First-principles data

Formula; Space group; Case; Method; Remark; Distance between the Co-Si neighbours that the load stretches most (at 14.9% shear strain) [Å]; Distance between the Co-Si neighbours that the load stretches most (at 15.8% shear strain) [Å]; Distance between the Co-Si neighbours that the load stretches most (at 17.5% shear strain) [Å]; Distance between the Co-Si neighbours that the load stretches most (at 21% shear strain) [Å]; Distance between the Co-Si neighbours that the load stretches most (at 24.5% shear strain) [Å]; Distance between the Co-Si neighbours that the load stretches most (at 28% shear strain) [Å]
CoSi2; Fm-3m; CaF2-type lattice under a superposed triaxial tension of 2 GPa, sheared in the (001) plane in the [110] direction, other stresses relaxed, referenced to the hydrostatic state; r2SCAN; "the structure may change to another form before the highest stress; past the first instability in r2SCAN"; 2.381; 2.387; 2.403; 2.437; 2.474; 2.514